Task: estimate the PBEsol+SOC result for Bi2 Rb2 S1 Sc2 (I4/mmm).
Answer: density of states within about 0.2 eV of the Fermi level 0.187 states/eV per atom

Q: What does DFT (r2SCAN) give for Heusler Ni2CuSn ((111) biaxial strain, ε = -3%)?
A: The density of states within about 0.2 eV of the Fermi level is 0.494 states/eV per atom, the mean Fermi velocity is 6.629 10⁵ m/s, the energy relative to the unstrained cell is 24.75 meV/atom and the mean in-plane stress, positive in tension is -10.40 GPa.

Q: What does DFT (r2SCAN) give for Mg4ZrAg5 (P4/mmm) (-0.5% biaxial strain in the (110) plane)?
A: The density of states within about 0.2 eV of the Fermi level is 0.458 states/eV per atom, the energy relative to the unstrained cell is 0.500 meV/atom and the mean in-plane stress, positive in tension is -0.753 GPa.

Task: estimate the DFT-PBEsol result for B2 Co3 Nb1 (P6/mmm).
Answer: density of states within about 0.2 eV of the Fermi level 0.524 states/eV per atom, shear modulus (Hill average) 175.5 GPa, Young's modulus (Hill average) 439.4 GPa, elastic constant C11 514.6 GPa, elastic constant C12 136.5 GPa and elastic constant C13 224.0 GPa